Calculated properties

rhombohedral Hf1 S2 (space group R$\bar{3}$m, rhombohedral) | LDA (VWN) (remark: doubtful: it includes the strain energy of another functional's geometry) | relative energy (octahedral 1T polymorph taken as zero): 10.14 meV per atom